Within LAK, scandium aluminate in R3c is found to have a computed minimum vertical band gap of 5.504 eV.

GaIn$_{2}$N$_{3}$ in Cm (under uniaxial strain of -1.2% in the [001] direction) was studied in DFT-PBE, where its maximum first-shell Ga–neighbour separation r$_{max}$ equals 2.036 Å and its average Poisson strain equals 0.372 %.

PbFCl-type bismuth oxybromide (under uniaxial strain of +0.75% in the [100] direction) was studied in r2SCAN+D3(BJ), where its lattice parameter c equals 8.137 Å, its calculated density equals 8.050 g cm⁻³, its mean nearest-neighbour (NN) spacing equals 2.608 Å, its d$_{min}$(O–first shell) equals 2.322 Å, its maximum first-shell O–neighbour separation r$_{max}$ equals 2.333 Å and its average Poisson strain equals -0.324 %. In the lab, unstrained BiOBr (tetragonal, P4/nmm) shows a = 3.928, c = 8.116 Å and a density of 8.08 g/cm³ (298 K).

SnGeO4 in P-3m1 (+2% biaxial strain in the (0001) plane) was studied in GW (G0W0 from PBE), where its computed bandgap energy equals 2.10 eV.

Co$_{6}$TaW in P4/mmm ((001)-plane biaxial strain: +1.6%) was studied in DFT-r2SCAN, where its lattice strain Δd/d$_{0}$ of the (001) planes equals -1.487 %.

HfO$_{8}$Si$_{3}$ in C2/m was studied in DFT-r2SCAN (remark: doubtful: it includes the strain energy of another functional's geometry), where its enthalpy of formation equals -3.02 eV/atom.

Within DFT-PBE, ZnReS4 in P2/m is found to have a V/N of 17.6 Å³/atom.

Within DFT-PBEsol, Co$_{2}$IN in P$\bar{4}$m2 is found to have a V/N of 15.2 Å³/atom.